Simulation summary

fluorinated m-HfO2(-111) with 18.3 F/nm², reaction Hf* + 4 F* + 2 iPrOH(g) → Hf vacancy + HfF2(OiPr)2(g) + 2 HF(g) at a top Hf atom (originally bonded to 6 F; already out on the surface, 6.3 Å from its lattice site), rebuilt surface, 1.31 nm² simulation cell by RPBE//r²SCAN+rVV10 (remark: r2SCAN+rVV10 missed its lab check on which materials etch; the surface has many rebuilt forms, and lower ones may exist; the surface is metastable, as it has a lower form) => total reaction energy per atom removed 1.84 eV
(001) SnF4, reaction Sn* + 4 F* + 2 CH3CN(g) → Sn vacancy + SnF4(CH3CN)2(g) at a top Sn atom (originally bonded to 6 F), surface area of 1.65 nm² per cell by HSE06-D3(BJ)//r²SCAN+rVV10 (remark: not checked against measurements) => total reaction energy per atom removed 2.79 eV
GaF3(01-12) with one added GaF3 unit, reaction Ga* + 3 F* + 2 C2H6(g) → GaF(C2H5)2(g) + 2 HF(g) at the added Ga atom (originally bonded to 6 F), surface area of 2.01 nm² per cell by HSE06-D3(BJ)//r²SCAN+rVV10 (remark: r2SCAN+rVV10 missed its lab check on which materials etch) => total reaction energy per atom removed 4.04 eV
(100) HfF4, reaction Hf* + 4 F* + 4 iPrOH(g) → Hf vacancy + Hf(OiPr)4(g) + 4 HF(g) at a top Hf atom (originally bonded to 6 F), surface area of 1.52 nm² per cell by HSE06-D3(BJ)//r²SCAN+rVV10 (remark: r2SCAN+rVV10 missed its lab check on which materials etch) => total reaction energy per atom removed 4.77 eV